First-principles data

Compound	System	Method	Remark	ΔV_rel (q = +2, EF = EV) [Å³]	Defect relaxation volume in charge state +2 at EF = E_CBM [Å³]	Strain derivative of the defect formation energy, dE_f/dε, for biaxial tension in the (001) plane, q = +2, EF at the VBM [meV/%]	Strain derivative of the defect formation energy for uniaxial stress along [110] (tensile strain positive), charge state +2, EF at the VBM, minimum over defect orientations [meV/%]	Strain coefficient of the formation energy (tension positive) for uniaxial loading along [110] with free lateral relaxation, most positive over orientations, charge +2, Fermi level at EV [meV/%]
c-BN	C–vacancy defect pair (C_{B}–V_{N}), energetically preferred configuration in each charge state	DD-r²SCAN	the pair may not be bound; not checked against measurements	-0.2	1.0	9	-3	13